According to r2SCAN+D3(BJ)-ATM, SrCa₄O₅ (C2/m) has a harmonic mean of the directional hole effective masses of 0.885 mₑ.

According to HSE06 hybrid DFT, cadmium at the indium position (Cd_In) in damiaoite (PtIn₂) (1-in-16 replacement) has a density of states N(E) averaged over approximately EF ± 0.4 eV of 0.356 states/eV per atom.

According to PBEsol+DMFT, Ni₄S (P4̄2₁c) has a highest long-lived on-site d-electron moment in the paramagnetic (PM) phase of 0.127 μB, a largest instantaneous d-shell magnetic moment of 0.989 μB and a m*/m_band of 1.619.

According to DFT (PBEsol), the (0001) surface of Fe₃Pt (R3̄m) (slab thickness = 5.2 Å) has an average nearest-neighbour interatomic distance of 2.353 Å, a slab thickness between the outermost nuclei of 3.974 Å and a min. internuclear distance of 2.317 Å.

At the r2SCAN+rVV10 level, ZrNi₂Sn (P6₃/mmc) shows an enthalpy of formation of -0.55 eV/atom.

At the HSE06 hybrid DFT level, the (10-10) surface of Mg4Pt2PdAu (R-3m) (5.2 Å film) (remark: doubtful: it includes the strain energy of another functional's geometry) shows a γ_surf of 1.27 J/m2.

At the DD-r2SCANH level, a neutral fluorine monovacancy (V_F) (next to 6 F and 3 Y) in yttrium trifluoride (P3̄c1) (24-site supercell) shows a calculated largest spacing between adjacent energy levels near the Fermi level of 7.433 eV, a calculated energy separation between the highest filled and lowest empty states of 3.600 eV, a total magnetization of the cell of 1 μB and a largest on-site spin moment of 0.082 μB.

At the DFT (PBEsol) level, Cd substituting for Cu (next to 6 Hf and 3 Zn) in HfCuZn (P31m) (1 in 9) shows a density of states N(E) averaged over approximately EF ± 0.4 eV of 0.594 states/eV per atom.

According to MS0, Au₄In₃Sb (Pmm2) has a calculated E_gap of 0.00 eV.

At the r2SCAN meta-GGA level, the (112̄0) surface of Hf₂PtNiSi₂ (R3m) (slab thickness = 8.3 Å) shows a calculated E_gap of 0.22 eV.

According to r2SCAN meta-GGA, the (101̄0) surface of MgCu₂ (P6₃/mmc) (slab thickness = 8.5 Å) has a γ_surf of 1.31 J/m2.

According to vdW-DF2, a neutral barium monovacancy (V_Ba) in BaAg₃Te₃ (R3̄) (28-atom supercell, referenced to the pure elements) (remark: doubtful: it includes the strain energy of another functional's geometry) has a defect formation energy of 4.43 eV.